DFT results

1. melt-quenched amorphous InGaZnO4 (quench rate 3 K/ps), O atom (bonded to 1 In and 2 Ga; 2.78 Å from the defect) at an O vacancy holding one H (charge -1; as H on metal; the missing O was bonded to 1 Ga and 2 Zn; nearest metals Ga at 1.8 Å, Zn at 2.0 Å, Zn at 2.7 Å, Ga at 3.0 Å and Ga at 3.3 Å): DFT (r2SCAN) (remark: not checked against measurements; a learned potential made the glass; metals trap two of the electrons, and in HSE06 such forms are almost never as stable as charge +1; includes a lasting rearrangement of the glass; without the cell's charged background, about 0.2 eV higher per unit of positive charge; with the core hole its sign may differ) ΔEB(O 1s, initial state) with respect to the pristine-film O average -0.04 eV, ΔEB(O 1s, initial state) with respect to the same site in the defect-free cell -0.03 eV